Calculated properties

We ran BLYP+U on nickel tungstate in P2/c ((100)-plane biaxial strain: +1.5%) (remark: not the ground state) and found that its computed band-gap energy is 2.4 eV. As measured, unstrained NiWO4 (wolframite, P2/c) has a band gap of 2.97 eV.
We ran PBEsol on Rh3Cu6InSn2 in C2/m and found that its volume is 14 Å³/atom.
When CdAlAsTe in R3m is calculated with PBEsol, the Debye temperature derived from elastic moduli is 235.2 K.
When SnInPSe in P3m1 is calculated with r²SCAN+rVV10, the harmonic average of the effective mass of holes over crystal directions is 0.160 m_e.
We ran HSE06 on strontium lead tin oxide (Sr2PbSnO6) in P21/c and found that its shortest bond length from Sn to its first coordination sphere is 2.064 Å and its d_max from Sn to its first coordination shell is 2.068 Å.
When the Ti-Ru-Ni-Zn compound TiRuNiZn in Pmmm (fixed ScRuNiZn cell) is calculated with LDA, the computed band-gap energy is 0.0 eV.
We ran HSE06 on calcium disulfide in Immm and found that its volume is 24 Å³/atom.
When ordered In0.5Ga0.25Al0.25As in R3m is calculated with HSE06, the computed minimum direct band gap is 0.794 eV.
When AlB2N3 in P-4m2 (+1.5% biaxial strain parallel to (001), zero out-of-plane strain) is calculated with r²SCAN+D3(BJ), the computed minimum direct band gap is 3.823 eV.
When the Au-Ag-Zn compound Au2AgZn in Pm is calculated with HSE06, the volume is 17 Å³/atom.
We ran PBEsol on magnesium beryllium telluride (MgBe2Te3) in Cc and found that its ΔHf is -0.5 eV/atom.
When the Hf-Zn-Ga compound HfZnGa2 in P4/mmm (fixed TiZnGa2 cell) is calculated with LDA, the density of electronic states g(E) within roughly 0.2 eV on either side of the Fermi level is 0.245 states/eV per atom and the Fermi-surface average of vF is 8.917 10⁵ m/s.
When silver bismuth fluoride (AgBiF4) in I41/amd is calculated with PBEsol, the low-frequency dielectric constant is 25.
When the Ir-Au-Zn compound Ir2AuZn3 in P4/mmm is calculated with optB88-vdW, the computed band-gap energy is 0.0 eV.
When the Sc-Pd-Cu compound ScPd2Cu in P4/mmm is calculated with PBEsol, the density of electronic states g(E) within roughly 0.2 eV on either side of the Fermi level is 0.362 states/eV per atom, the Fermi-surface average of vF is 2.581 10⁵ m/s, the GH is 64.33 GPa, the Young's modulus (Voigt–Reuss–Hill average) is 169.9 GPa, the second-order elastic constant C11 is 223.8 GPa and the second-order elastic constant C12 is 125.9 GPa.
When titanium silver fluoride (TiAgF6) in P-1 ((001)-plane biaxial strain: +1.5%) is calculated with HISS, the wavenumber of the lowest-lying optical phonon at the Brillouin zone centre (negative if imaginary) is 29.95 cm-1.